Calculated properties

compound	symmetry	case	method	result
ZrTiVN3	P3m1	C substituting for N (next to 3 V and 3 Zr), 8.33% C	r2SCAN	a-axis length 3.072 Å; unit-cell edge length c 7.445 Å; ⟨d⟩ from the doped site to its 6 NNs 2.121 Å; relative change in mean atomic volume 0.631 %
MnCo2Sn	Fm-3m	Pd substituting for Mn, 1 in 8	r2SCAN	a-axis length 5.968 Å; ⟨d⟩ from the doped site to its 8 NNs 2.592 Å; relative change in mean atomic volume 0.879 %
Cd2Cs2OSe2	C2/m, No. 12	phosphorus substituting for selenium (P_Se), 1 in 8	r2SCAN	a-axis length 13.49 Å; unit cell dimension b 4.406 Å; unit-cell edge length c 8.257 Å; ⟨d⟩ from the doped site to its 3 NNs 2.577 Å; relative change in mean atomic volume 0.041 %
ordered Mg0.25Hg0.75Te	I-42m, No. 121	-	r2SCAN	a-axis length 6.549 Å; unit-cell edge length c 13.07 Å
ordered CdS0.8Te0.2	I-4m2, No. 119	-	r2SCAN	a-axis length 4.271 Å; unit-cell edge length c 29.77 Å
Ru2Sr2As2N	C2/m, No. 12	phosphorus substituting for arsenic (P_As), 1 in 8	r2SCAN	a-axis length 11.49 Å; unit cell dimension b 4.000 Å; unit-cell edge length c 7.196 Å; ⟨d⟩ from the doped site to its 3 NNs 2.329 Å; relative change in mean atomic volume -0.787 %
FeSi2	Cmce	W substituting for Fe (site 1 of 2), 6.25% W	HSE06	a-axis length 9.794 Å; unit cell dimension b 7.710 Å; unit-cell edge length c 7.794 Å; ⟨d⟩ from the doped site to its 8 NNs 2.471 Å; relative change in mean atomic volume 1.800 %
Sn4Pd2La3	C2/m, No. 12	strontium substituting for lanthanum (Sr_La) (8-fold site), 1 in 12	r2SCAN	a-axis length 11.70 Å; unit cell dimension b 4.716 Å; unit-cell edge length c 9.043 Å; ⟨d⟩ from the doped site to its 8 NNs 3.483 Å; relative change in mean atomic volume 0.438 %